[hybrid DFT (HSE06)] tetragonal Ta2CoRu5 (space group I4/mmm): heat of formation = -0.14 eV per atom
[hybrid DFT (HSE06)] tetragonal Mg6CdZnO8 (space group P4/mmm): heat of formation = -2.34 eV per atom
[TM] Mg4N2BrI (space group R-3m): heat of formation = -0.93 eV per atom
[AM05] SrGa2O4 (space group P21/m): heat of formation = -2.32 eV per atom
[hybrid DFT (HSE06)] monoclinic Mn4S3Se (space group Cm) (remark: not the ground state): heat of formation = -1.11 eV per atom
[DFT (PBEsol)] BaCa2Al (space group P4/mmm): heat of formation = -0.06 eV per atom
[DFT (r2SCAN)] cubic Ba4Te3Se (space group Pm-3m): heat of formation = -2.16 eV per atom
[hybrid DFT (HSE06)] tetragonal SrAgSi3 (space group I4mm): heat of formation = -0.15 eV per atom
[DFT (LDA)] orthorhombic Mo2CuGa (space group Pmmm) (remark: doubtful: it includes the strain energy of another functional's geometry): heat of formation = 0.09 eV per atom
[MS2] LaPt2Mg2 (space group P4/mmm): heat of formation = -0.77 eV per atom
[PET-OMAD-S (machine-learned potential)] rhombohedral Cd3BeSeTe3 (space group R3m): heat of formation = -0.38 eV per atom
[SevenNet-0 (machine-learned potential)] BaSrSnO4 (space group Cmcm): heat of formation = -2.39 eV per atom
[DFT (PBEsol)] In3AlAs4 (space group Pmm2): heat of formation = -0.25 eV per atom
[DFT (PBEsol)] cubic TaRe (space group Pm-3m): heat of formation = -0.41 eV per atom
[DFT (PBEsol)] tetragonal Zn2Mg3Te5 (space group I-4m2): heat of formation = -0.64 eV per atom
[BLYP] monoclinic BaBiO3 (space group C2/m) (remark: doubtful: it includes the strain energy of another functional's geometry): heat of formation = -1.80 eV per atom
[r²SCAN+D3(BJ)] orthorhombic As2OS2 (space group Cmc21): heat of formation = -0.43 eV per atom
[SCAN+rVV10] tetragonal Ti2NiAu (space group P4mm) (remark: doubtful: it includes the strain energy of another functional's geometry): heat of formation = -0.47 eV per atom
[DFT (r2SCAN)] trigonal MgYAg2Si2 (space group P-3m1): heat of formation = -0.34 eV per atom
[MACE-MPA-0 (machine-learned potential)] cubic HfNiZn2 (space group F-43m): heat of formation = -0.28 eV per atom
[r²SCAN+SOC] hexagonal Ti6SiSn2 (space group P-62m): heat of formation = -0.52 eV per atom
[DFT (PBEsol)] rhombohedral MgPb2Sn2Se5 (space group R3m): heat of formation = -0.62 eV per atom
[DFT (LDA)] rhombohedral MgCN2 (space group R-3m) (remark: doubtful: it includes the strain energy of another functional's geometry): heat of formation = -0.81 eV per atom [experimental value: formation enthalpy = -252.3 kJ/mol]
[optB88-vdW] tetragonal Cd4S2SeTe (space group I-4): heat of formation = -0.61 eV per atom